With RPBE, we obtain for Mn diffusion along the Σ5(210)[001] STGB in fcc Rh (remark: the same calculation in r2SCAN missed its lab check) a ΔE_sub of Mn relative to the most stable Mn state there of 0.00 eV, an energy of the Mn–vacancy pair on the Rh lattice sites above the Mn ground-state configuration there of 0.93 eV and a relative energy of the Mn interstitial or interstitialcy, referenced to the most stable Mn state there of 0.64 eV.